Computed values

With r2SCAN with spin–orbit coupling, we obtain for BaAlSbSe4 (P21/m) a spin splitting ΔE_VB of 0.00 meV, a valence-band spin-splitting coefficient α of 0.00 eV Å, a spin-orbit-induced spin splitting in the conduction band of 0.00 meV and a linear spin-splitting coefficient of the conduction band of 0.00 eV Å.

Calculations on Ca₄O₆Pd (R3̄c, no. 167) with r2SCAN with spin–orbit coupling yield a spin splitting ΔE_VB of 0.00 meV, a valence-band spin-splitting coefficient α of 0.00 eV Å, a spin-orbit-induced spin splitting in the conduction band of 0.00 meV and a linear spin-splitting coefficient of the conduction band of 0.00 eV Å.

Calculations on Cl₈Ga₂KTl (R3̄, no. 148) with r2SCAN with spin–orbit coupling yield a spin splitting ΔE_VB of 0.00 meV, a valence-band spin-splitting coefficient α of 0.00 eV Å, a spin-orbit-induced spin splitting in the conduction band of 0.00 meV and a linear spin-splitting coefficient of the conduction band of 0.00 eV Å.

With r2SCAN with spin–orbit coupling, we obtain for Cl₈InNaSr₂ (P2/m, no. 10) a spin splitting ΔE_VB of 0.00 meV, a valence-band spin-splitting coefficient α of 0.00 eV Å, a spin-orbit-induced spin splitting in the conduction band of 0.00 meV and a linear spin-splitting coefficient of the conduction band of 0.00 eV Å.

With r2SCAN with spin–orbit coupling, we obtain for Tl2PbSiTe4 (I-42m) a spin splitting ΔE_VB of 0.00 meV and a spin-orbit-induced spin splitting in the conduction band of 0.00 meV.

Calculations on CuLiMgS₂ (Pccm, no. 49) with r2SCAN with spin–orbit coupling yield a spin splitting ΔE_VB of 0.00 meV, a valence-band spin-splitting coefficient α of 0.00 eV Å, a spin-orbit-induced spin splitting in the conduction band of 0.00 meV and a linear spin-splitting coefficient of the conduction band of 0.00 eV Å.

With r2SCAN with spin–orbit coupling, we obtain for Be₃Cd₄O₁₂Si₃Te (P4̄3n, no. 218) a spin splitting ΔE_VB of 0.00 meV and a spin-orbit-induced spin splitting in the conduction band of 0.00 meV.

Calculations on BaSn4Te5 (Immm) with r2SCAN with spin–orbit coupling yield a spin splitting ΔE_VB of 0.00 meV, a valence-band spin-splitting coefficient α of 0.00 eV Å, a spin-orbit-induced spin splitting in the conduction band of 0.00 meV and a linear spin-splitting coefficient of the conduction band of 0.00 eV Å.

With r2SCAN with spin–orbit coupling, we obtain for C24H30N4O6P2 (P-1) a spin splitting ΔE_VB of 0.00 meV, a valence-band spin-splitting coefficient α of 0.00 eV Å, a spin-orbit-induced spin splitting in the conduction band of 0.00 meV and a linear spin-splitting coefficient of the conduction band of 0.00 eV Å.

Calculations on LaOSe (Cmce, no. 64) with r2SCAN with spin–orbit coupling yield a spin splitting ΔE_VB of 0.00 meV, a valence-band spin-splitting coefficient α of 0.00 eV Å, a spin-orbit-induced spin splitting in the conduction band of 0.00 meV and a linear spin-splitting coefficient of the conduction band of 0.00 eV Å.

With r2SCAN with spin–orbit coupling, we obtain for AcBiRb₂Se₄ (P2/m, no. 10) a spin splitting ΔE_VB of 0.00 meV, a valence-band spin-splitting coefficient α of 0.00 eV Å, a spin-orbit-induced spin splitting in the conduction band of 0.00 meV and a linear spin-splitting coefficient of the conduction band of 0.00 eV Å.

Calculations on LaHfSbO6 (P-31c) with r2SCAN with spin–orbit coupling yield a spin splitting ΔE_VB of 0.00 meV, a valence-band spin-splitting coefficient α of 0.00 eV Å, a spin-orbit-induced spin splitting in the conduction band of 0.00 meV and a linear spin-splitting coefficient of the conduction band of 0.00 eV Å.

Calculations on Cl₆Pb₂Sn (P4₂/mnm, no. 136) with r2SCAN with spin–orbit coupling yield a spin splitting ΔE_VB of 0.00 meV, a valence-band spin-splitting coefficient α of 0.00 eV Å, a spin-orbit-induced spin splitting in the conduction band of 0.00 meV and a linear spin-splitting coefficient of the conduction band of 0.00 eV Å.

With r2SCAN with spin–orbit coupling, we obtain for C4H8Br2CdN8 (P21/c) a spin splitting ΔE_VB of 0.00 meV, a valence-band spin-splitting coefficient α of 0.00 eV Å, a spin-orbit-induced spin splitting in the conduction band of 0.00 meV and a linear spin-splitting coefficient of the conduction band of 0.00 eV Å.

With r2SCAN with spin–orbit coupling, we obtain for Tl3Ac2BiS6 (C2/m) a spin splitting ΔE_VB of 0.00 meV, a valence-band spin-splitting coefficient α of 0.00 eV Å, a spin-orbit-induced spin splitting in the conduction band of 0.00 meV and a linear spin-splitting coefficient of the conduction band of 0.00 eV Å.

Calculations on AgIn₂LiS₄ (I4̄2m, no. 121) with r2SCAN with spin–orbit coupling yield a spin splitting ΔE_VB of 0.00 meV and a spin-orbit-induced spin splitting in the conduction band of 0.00 meV.

Calculations on AgGaP2S6 (Pbca) with r2SCAN with spin–orbit coupling yield a spin splitting ΔE_VB of 0.00 meV, a valence-band spin-splitting coefficient α of 0.00 eV Å, a spin-orbit-induced spin splitting in the conduction band of 0.00 meV and a linear spin-splitting coefficient of the conduction band of 0.00 eV Å.

Calculations on CuFSrTe (P4/nmm, no. 129) with r2SCAN with spin–orbit coupling yield a spin splitting ΔE_VB of 0.00 meV, a valence-band spin-splitting coefficient α of 0.00 eV Å, a spin-orbit-induced spin splitting in the conduction band of 0.00 meV and a linear spin-splitting coefficient of the conduction band of 0.00 eV Å.

Calculations on C₅H₉N₂O₈Y (C222₁, no. 20) with r2SCAN with spin–orbit coupling yield a spin splitting ΔE_VB of 6 meV and a spin-orbit-induced spin splitting in the conduction band of 0.00 meV.

With r2SCAN with spin–orbit coupling, we obtain for Ba3TeO6 (P21/c) a spin splitting ΔE_VB of 0.00 meV, a valence-band spin-splitting coefficient α of 0.00 eV Å, a spin-orbit-induced spin splitting in the conduction band of 0.00 meV and a linear spin-splitting coefficient of the conduction band of 0.00 eV Å.

With r2SCAN with spin–orbit coupling, we obtain for C8H12O8Si (P-421c) a spin splitting ΔE_VB of 0.00 meV and a spin-orbit-induced spin splitting in the conduction band of 0.00 meV.

Calculations on K₃STaTe₃ (R3m, no. 160) with r2SCAN with spin–orbit coupling yield a spin splitting ΔE_VB of 0.00 meV and a spin-orbit-induced spin splitting in the conduction band of 0.00 meV.

With r2SCAN with spin–orbit coupling, we obtain for BiAuO2 (C2/m) a spin splitting ΔE_VB of 0.00 meV, a valence-band spin-splitting coefficient α of 0.00 eV Å, a spin-orbit-induced spin splitting in the conduction band of 0.00 meV and a linear spin-splitting coefficient of the conduction band of 0.00 eV Å.

With r2SCAN with spin–orbit coupling, we obtain for BiIO₃Te (P2₁/c, no. 14) a spin splitting ΔE_VB of 0.00 meV, a valence-band spin-splitting coefficient α of 0.00 eV Å, a spin-orbit-induced spin splitting in the conduction band of 0.00 meV and a linear spin-splitting coefficient of the conduction band of 0.00 eV Å.

Calculations on ordered Rb₀.₅Li₀.₅GaBr₄ (R3̄, no. 148) with r2SCAN with spin–orbit coupling yield a spin splitting ΔE_VB of 0.00 meV, a valence-band spin-splitting coefficient α of 0.00 eV Å, a spin-orbit-induced spin splitting in the conduction band of 0.00 meV and a linear spin-splitting coefficient of the conduction band of 0.00 eV Å.

Calculations on barium zinc oxysulfide (P3m1, no. 156) with r2SCAN with spin–orbit coupling yield a spin splitting ΔE_VB of 140 meV and a spin-orbit-induced spin splitting in the conduction band of 0.00 meV.

With r2SCAN with spin–orbit coupling, we obtain for CoO₆Sr₂Ta (Fm3̄m, no. 225) a spin splitting ΔE_VB of 0.00 meV, a valence-band spin-splitting coefficient α of 0.00 eV Å, a spin-orbit-induced spin splitting in the conduction band of 0.00 meV and a linear spin-splitting coefficient of the conduction band of 0.00 eV Å.

With r2SCAN with spin–orbit coupling, we obtain for C₁₂H₁₆F₄O₄ (P1̄, no. 2) a spin splitting ΔE_VB of 0.00 meV, a valence-band spin-splitting coefficient α of 0.00 eV Å, a spin-orbit-induced spin splitting in the conduction band of 0.00 meV and a linear spin-splitting coefficient of the conduction band of 0.00 eV Å.

With r2SCAN with spin–orbit coupling, we obtain for sodium tetrahydrogallate (Cmcm, no. 63) a spin splitting ΔE_VB of 0.00 meV, a valence-band spin-splitting coefficient α of 0.00 eV Å, a spin-orbit-induced spin splitting in the conduction band of 0.00 meV and a linear spin-splitting coefficient of the conduction band of 0.00 eV Å.

With r2SCAN with spin–orbit coupling, we obtain for CsCuO₂Rb₄Se (P4/mmm, no. 123) a spin splitting ΔE_VB of 0.00 meV, a valence-band spin-splitting coefficient α of 0.00 eV Å, a spin-orbit-induced spin splitting in the conduction band of 0.00 meV and a linear spin-splitting coefficient of the conduction band of 0.00 eV Å.

Calculations on Cl₆In₂K₃Tl (C2/m, no. 12) with r2SCAN with spin–orbit coupling yield a spin splitting ΔE_VB of 0.00 meV, a valence-band spin-splitting coefficient α of 0.00 eV Å, a spin-orbit-induced spin splitting in the conduction band of 0.00 meV and a linear spin-splitting coefficient of the conduction band of 0.00 eV Å.

With r2SCAN with spin–orbit coupling, we obtain for Na2YGaCl6 (R3) a spin splitting ΔE_VB of 0.00 meV and a spin-orbit-induced spin splitting in the conduction band of 33 meV.